Task: estimate the HSE06 + SOC result for free carriers (electrons) in MgB2C2 (Cmce, no. 64).
Answer: S at carrier concentration 1e+18 cm⁻³ and T = 300 K -541 μV/K, S at carrier concentration 1e+19 cm⁻³ and T = 300 K -345 μV/K, S at carrier concentration 1e+20 cm⁻³ and T = 300 K -164 μV/K and S at carrier concentration 1e+21 cm⁻³ and T = 300 K -75 μV/K

Q: What does HSE06 + SOC give for free carriers (electrons) in GeAs2Te4 (R-3m, no. 166)?
A: The S at carrier concentration 1e+18 cm⁻³ and T = 300 K is -445 μV/K, the S at carrier concentration 1e+19 cm⁻³ and T = 300 K is -257 μV/K, the S at carrier concentration 1e+20 cm⁻³ and T = 300 K is -101 μV/K and the S at carrier concentration 1e+21 cm⁻³ and T = 300 K is -62 μV/K.

Task: estimate the HSE06 + SOC result for p-type transport in yttrium molybdenum nitride YMoN3 (P2_1/m, no. 11).
Answer: S at carrier concentration 1e+18 cm⁻³ and T = 300 K 606 μV/K, S at carrier concentration 1e+19 cm⁻³ and T = 300 K 409 μV/K, S at carrier concentration 1e+20 cm⁻³ and T = 300 K 222 μV/K and S at carrier concentration 1e+21 cm⁻³ and T = 300 K 90 μV/K

Task: estimate the HSE06 + SOC result for free carriers (electrons) in BaSrCaSeO6 (F-43m, no. 216).
Answer: S at carrier concentration 1e+18 cm⁻³ and T = 300 K -405 μV/K, S at carrier concentration 1e+19 cm⁻³ and T = 300 K -214 μV/K, S at carrier concentration 1e+20 cm⁻³ and T = 300 K -70 μV/K and S at carrier concentration 1e+21 cm⁻³ and T = 300 K -43 μV/K

Q: What does r2SCAN + SOC give for holes in CaPO3F·2H2O (P-1) (remark: The holes are so heavy that they may hop rather than move in bands, which the calculation assumes)?
A: The S at carrier concentration 1e+18 cm⁻³ and T = 300 K is 758 μV/K, the S at carrier concentration 1e+19 cm⁻³ and T = 300 K is 559 μV/K, the S at carrier concentration 1e+20 cm⁻³ and T = 300 K is 361 μV/K and the S at carrier concentration 1e+21 cm⁻³ and T = 300 K is 159 μV/K.

Task: estimate the r2SCAN + SOC result for free carriers (electrons) in strontium aluminum germanide Sr3Al2Ge4 (C2/m, no. 12) (remark: The undoped crystal's own electrons and holes change the coefficient by 10 μV/K or more up to 10¹⁹ per cm³ at 300 K, up to 10²⁰ at 600 K and up to 10²⁰ at 900 K, and the second set's often at heavier doping and lower temperature too. Those values, of which some even have their sign reversed, hang on the overlap, and on giving electrons and holes the same relaxation time. r2SCAN can close a real gap. HSE06 gives these bands no gap).
Answer: S at carrier concentration 1e+18 cm⁻³ and T = 300 K 1 μV/K, S at carrier concentration 1e+19 cm⁻³ and T = 300 K -18 μV/K, S at carrier concentration 1e+20 cm⁻³ and T = 300 K -56 μV/K and S at carrier concentration 1e+21 cm⁻³ and T = 300 K -49 μV/K

Task: estimate the r2SCAN + SOC result for free carriers (electrons) in InB5O8(OH)2 (C2, no. 5).
Answer: S at carrier concentration 1e+18 cm⁻³ and T = 300 K -514 μV/K, S at carrier concentration 1e+19 cm⁻³ and T = 300 K -318 μV/K, S at carrier concentration 1e+20 cm⁻³ and T = 300 K -140 μV/K and S at carrier concentration 1e+21 cm⁻³ and T = 300 K -30 μV/K

Task: estimate the HSE06 + SOC result for p-type transport in GaMoO4F (P4/nmm, no. 129).
Answer: S at carrier concentration 1e+18 cm⁻³ and T = 300 K 598 μV/K, S at carrier concentration 1e+19 cm⁻³ and T = 300 K 400 μV/K, S at carrier concentration 1e+20 cm⁻³ and T = 300 K 210 μV/K and S at carrier concentration 1e+21 cm⁻³ and T = 300 K 82 μV/K